DFT results

* shorted metal-ferroelectric-metal structure of Pca2_1 Hf₀.₅Zr₀.₅O₂(001) with W(110) as top and bottom electrodes, 8 cation planes thick, ordered alloy, bcc W strained to fit the film, single domain, polarization counted from cubic fluorite, with Ga in place of all the outermost cations and 1/2 O removed for each outermost cation at its top interface, polarized away from the top interface, planes counted from the interface that the polarization points away from: r²SCAN+rVV10 (remark: not checked against measurements; an interface reacted) DOS(EF) of cation plane 1 0.056 per eV per cation, DOS(EF) of cation plane 2 0.0063 per eV per cation, DOS(EF) of cation plane 3 0.00052 per eV per cation, DOS(EF) of cation plane 4 4e-05 per eV per cation, DOS(EF) of cation plane 5 5.4e-05 per eV per cation, DOS(EF) of cation plane 6 0.00067 per eV per cation
* a shorted capacitor of polar (Pca21) Hf0.5Zr0.5O2 (111) between Ir(111) electrodes, 6 cation planes thick, ordered alloy, fcc Ir strained to fit the film, abrupt single-domain model, polarization counted from cubic fluorite, with 1/2 O removed for each outermost cation at its top interface, polarized away from the top interface, planes counted from the interface that the polarization points away from: r²SCAN+rVV10 (remark: not checked against measurements) DOS(EF) of cation plane 1 0.082 per eV per cation, DOS(EF) of cation plane 2 0.0039 per eV per cation, DOS(EF) of cation plane 3 0.00022 per eV per cation, DOS(EF) of cation plane 4 0.00019 per eV per cation, DOS(EF) of cation plane 5 0.0041 per eV per cation, DOS(EF) of cation plane 6 0.064 per eV per cation
* metal-ferroelectric-metal stack of (111)-oriented Pca2_1 Hf₀.₅Zr₀.₅O₂ and Rh(111) electrodes at zero bias, 6 cation planes thick, ordered alloy, fcc Rh strained to fit the film, abrupt single-domain model, polarization counted from cubic fluorite, with 1/2 O added and 1/2 H added for each outermost cation at its top interface, polarized away from the top interface, planes counted from the interface that the polarization points away from: r²SCAN+rVV10 (remark: not checked against measurements) DOS(EF) of cation plane 1 0.018 per eV per cation, DOS(EF) of cation plane 2 0.00095 per eV per cation, DOS(EF) of cation plane 3 5.8e-05 per eV per cation, DOS(EF) of cation plane 4 0.00019 per eV per cation, DOS(EF) of cation plane 5 0.0041 per eV per cation, DOS(EF) of cation plane 6 0.071 per eV per cation
* (0001)-oriented wurtzite-type Al₀.₆₇Sc₀.₃₃N between Ru(0001) electrodes at zero bias, 8 cation planes thick, ordered alloy with zigzag chains of the rarer cation, hcp Ru strained to fit the film, abrupt single-domain model, with 1/3 N removed for each outermost cation at its top interface, polarized away from the top interface, planes counted from the interface that the polarization points away from: r²SCAN+rVV10 (remark: not checked against measurements) DOS(EF) of cation plane 1 0.061 per eV per cation, DOS(EF) of cation plane 2 0.0054 per eV per cation, DOS(EF) of cation plane 3 0.00059 per eV per cation, DOS(EF) of cation plane 4 0.00011 per eV per cation, DOS(EF) of cation plane 5 0.00035 per eV per cation, DOS(EF) of cation plane 6 0.0013 per eV per cation
* TiN/o-ZrO₂/TiN stack in short circuit ((001)-oriented Pca2_1 film, Ti-terminated (111) electrodes), 8 cation planes thick, rock-salt TiN strained to fit the film, abrupt single-domain model, polarization counted from cubic fluorite, with 1/2 H added for each outermost cation at its top interface, polarized away from the top interface, planes counted from the interface that the polarization points away from: r²SCAN+rVV10 (remark: not checked against measurements) DOS(EF) of cation plane 1 0.24 per eV per cation, DOS(EF) of cation plane 2 0.028 per eV per cation, DOS(EF) of cation plane 3 0.0040 per eV per cation, DOS(EF) of cation plane 4 0.0023 per eV per cation, DOS(EF) of cation plane 5 0.0074 per eV per cation, DOS(EF) of cation plane 6 0.071 per eV per cation
* a shorted capacitor of wurtzite Al0.67Sc0.33N (0001) on Pt(111) and under Hf-ended HfN(111), 8 cation planes thick, ordered alloy with zigzag chains of the rarer cation, fcc Pt and rock-salt HfN strained to fit the film, abrupt single-domain model, polarized toward the top interface, planes counted from the interface that the polarization points away from: r²SCAN+rVV10 (remark: not checked against measurements) DOS(EF) of cation plane 1 0.021 per eV per cation, DOS(EF) of cation plane 2 0.0048 per eV per cation, DOS(EF) of cation plane 3 0.00045 per eV per cation, DOS(EF) of cation plane 4 0.00012 per eV per cation, DOS(EF) of cation plane 5 6.5e-05 per eV per cation, DOS(EF) of cation plane 6 0.00034 per eV per cation
* wurtzite Al₀.₆₇Sc₀.₃₃N(0001) thin-film capacitor with its top and bottom Mo(110) electrodes shorted together, 8 cation planes thick, ordered alloy with zigzag chains of the rarer cation, bcc Mo strained to fit the film, abrupt single-domain model, with Al in place of the metal of the electrode's first plane at its top interface, polarized toward the top interface, planes counted from the interface that the polarization points away from: r²SCAN+rVV10 (remark: not checked against measurements; an electrode reconstructed) DOS(EF) of cation plane 1 0.040 per eV per cation, DOS(EF) of cation plane 2 0.0043 per eV per cation, DOS(EF) of cation plane 3 0.00055 per eV per cation, DOS(EF) of cation plane 4 7.9e-05 per eV per cation, DOS(EF) of cation plane 5 0.00014 per eV per cation, DOS(EF) of cation plane 6 0.00068 per eV per cation
* ferroelectric orthorhombic (Pca2_1) Hf₀.₅Zr₀.₅O₂(001) sandwiched between short-circuited Si-terminated CoSi₂(001) electrodes, 8 cation planes thick, ordered alloy, fluorite-type CoSi2 strained to fit the film, abrupt single-domain model, polarization counted from cubic fluorite, with 1/2 H added for each outermost cation at its top interface, polarized away from the top interface, planes counted from the interface that the polarization points away from: r²SCAN+rVV10 (remark: not checked against measurements; the electrode is strained by up to 5.1%) DOS(EF) of cation plane 1 0.021 per eV per cation, DOS(EF) of cation plane 2 0.0011 per eV per cation, DOS(EF) of cation plane 3 5.6e-05 per eV per cation, DOS(EF) of cation plane 4 6.2e-06 per eV per cation, DOS(EF) of cation plane 5 3.2e-05 per eV per cation, DOS(EF) of cation plane 6 0.00045 per eV per cation